Simulation summary

Crystal & Space group & Theory & Result & measured \\
\hline
Ti$_3$PoCl$_7$ & P3m1 & r2SCAN+U+rVV10 shifted to the HSE06 gap & ordinary refractive index at 589 nm 2.61; refractive index n$_c$ at 589 nm 2.21 & - \\
Na$_4$NiRhO$_6$ & C2 & r2SCAN+U shifted to the HSE06 gap & refractive index n (λ = 589 nm) 2.15 & - \\
Rb2SeS3 & C2/c & r2SCAN+rVV10 shifted to the HSE06 gap & refractive index n (λ = 589 nm) 2.34 & - \\
Th$_2$Se$_5$ & Pbcn & r2SCAN shifted to the HSE06 gap & refractive index n (λ = 589 nm) 2.23 & - \\
Cu2Sn2Cl7 & C2/m & r2SCAN+rVV10 shifted to the HSE06 gap & refractive index n (λ = 589 nm) 1.31 & - \\
K3HgF7 & Cm & r2SCAN shifted to the HSE06 gap & refractive index n (λ = 589 nm) 1.25 & - \\
ZnGaF$_6$ & R$\bar{3}$ & r2SCAN shifted to the HSE06 gap & refractive index n (λ = 589 nm) 1.71 & - \\
AgCd$_2$WO$_6$ & C2/m & r2SCAN shifted to the HSE06 gap & refractive index n (λ = 589 nm) 1.91 & - \\
Cs$_6$I$_5$ & C2/m & r2SCAN+rVV10 shifted to the HSE06 gap & RI at 589 nm (along b) 1.45; principal refractive index at 589 nm (39° from a) 1.45; 589 nm refractive index for polarization 19° off the c-axis 1.48 & - \\
Rb$_2$LaUSe$_4$ & P2/m & r2SCAN+rVV10 shifted to the HSE06 gap & RI at 589 nm (along b) 1.95; refractive index at 589 nm for light polarized along a 2.06; index of refraction at 589 nm for light polarized perpendicular to the ab-plane 2.21 & - \\
mackinawite (FeS) & P4/nmm & r2SCAN+rVV10 shifted to the HSE06 gap & ordinary refractive index at 589 nm 3.65; refractive index n$_c$ at 589 nm 2.41 & - \\
Y$_5$Nb$_2$O$_{12}$ & C2/m & r2SCAN shifted to the HSE06 gap & refractive index n (λ = 589 nm) 1.44 & - \\
Ba$_3$Mn$_2$TaO$_9$ & C2/m & r2SCAN+U shifted to the HSE06 gap & refractive index n (λ = 589 nm) 2.82 & - \\
Rb$_8$I$_4$Br$_3$ & C2/m & r2SCAN+rVV10 shifted to the HSE06 gap & principal refractive index at 589 nm (22° from a) 1.32; 589 nm refractive index for polarization 67° off the c-axis 1.51; RI at 589 nm (along b) 1.52 & - \\
LaCe$_2$O$_4$I & P4/mmm & r2SCAN+U shifted to the HSE06 gap & ordinary refractive index at 589 nm 2.14; refractive index n$_c$ at 589 nm 2.01 & - \\
AgBrF$_3$ & P1 & r2SCAN+rVV10 shifted to the HSE06 gap & refractive index n (λ = 589 nm) 2.37 & - \\
SrPtIO$_6$ & P312 & r2SCAN shifted to the HSE06 gap & ordinary refractive index at 589 nm 2.29; refractive index n$_c$ at 589 nm 1.86 & - \\
AgTiMoO6 & #1 & r2SCAN shifted to the HSE06 gap & refractive index n (λ = 589 nm) 2.00 & - \\
MoO2Br2 & Pmm2 & r2SCAN+rVV10 shifted to the HSE06 gap & refractive index n (λ = 589 nm) 3.54 & - \\
BaCu$_2$MnCl$_8$ & C2/m & r2SCAN+U+rVV10 shifted to the HSE06 gap & refractive index n (λ = 589 nm) 1.58 & - \\
AgPd$_3$Cl$_8$ & C2/m & r2SCAN+rVV10 shifted to the HSE06 gap & refractive index n (λ = 589 nm) 1.62 & - \\
LiHgZn$_2$F$_8$ & Cmmm & r2SCAN shifted to the HSE06 gap & refractive index n (λ = 589 nm) 2.15 & - \\
Rb2PdI2Br4 & #139 & r2SCAN+rVV10 shifted to the HSE06 gap & refractive index n (λ = 589 nm) 2.27 & - \\
LiBa$_3$TcO$_6$ & C2/c & r2SCAN shifted to the HSE06 gap & refractive index n (λ = 589 nm) 1.17 & - \\
K$_2$CrF$_8$ & C2/m & r2SCAN shifted to the HSE06 gap & principal refractive index at 589 nm (17° from a) 1.63; 589 nm refractive index for polarization 41° off the c-axis 1.72 & - \\
GdReH$_9$ & P6$_3$/mmc & r2SCAN shifted to the HSE06 gap & refractive index n (λ = 589 nm) 1.84 & - \\
Co$_2$Ti$_3$P$_6$TeO$_{24}$ & R3 & r2SCAN+U shifted to the HSE06 gap & refractive index n (λ = 589 nm) 1.39 & - \\
BaBi(PO$_4$)$_2$ & P$\bar{3}$ & r2SCAN shifted to the HSE06 gap & ordinary refractive index at 589 nm 2.73; refractive index n$_c$ at 589 nm 3.30 & - \\
BaPdPtO$_6$ & P312 & r2SCAN shifted to the HSE06 gap & refractive index n (λ = 589 nm) 0.99 & - \\
Rb$_2$RhS$_2$ & Immm & r2SCAN+rVV10 shifted to the HSE06 gap & refractive index n (λ = 589 nm) 1.58 & - \\
FeCl2 & C2/m & r2SCAN+U+rVV10 shifted to the HSE06 gap & refractive index at 589 nm nearly normal to the ab plane 1.88; principal refractive index at 589 nm (6° from a) 1.95; RI at 589 nm (along b) 1.97 & FeCl2 (lawrencite, R-3m): refractive index 1.567 (at 589 nm, in the basal plane) \\
Bi$_2$CuRuO$_6$ & P2$_1$/c & r2SCAN shifted to the HSE06 gap & refractive index n (λ = 589 nm) 2.30 & - \\